First-principles data

crystal  system  method  result
transition state for the gas-phase ligand-exchange reaction InCl₃ + BBr₃ → InBrCl₂ + BBr₂Cl  elementary reaction 2 of 2 in the spin-singlet route  ωB97X-D3(BJ)  distance between the In and Cl atoms whose bond is broken in the reaction 2.62 Å; Mayer bond order of the reaction's scissile In–Cl bond 0.36; distance between the B and Br atoms whose bond is broken in the reaction 2.56 Å; Mayer bond order of the reaction's scissile B–Br bond 0.41; In-Br internuclear distance for the bond formed in going from reactants to products 2.49 Å; In-Br Mayer bond order (bond formed by the reaction) 0.77
transition state for the gas-phase ligand-exchange reaction MoOCl₄ + In(CH₃)₃ → MoO(CH₃)Cl₃ + In(CH₃)₂Cl  singlet-state reaction  ωB97X-D3(BJ)  r(In–Cl) for the bond being formed 2.60 Å; Mayer bond order between the bond-forming In and Cl atoms 0.27
post-reaction complex for the gas-phase ligand metathesis SiHCl₃ + In(CH₃)₃ → SiHCl₂CH₃ + In(CH₃)₂Cl  spin multiplicity 1  ωB97X-D3(BJ)  In-Cl internuclear distance for the bond formed in going from reactants to products 2.40 Å; In-Cl Mayer bond order (bond formed by the reaction) 0.80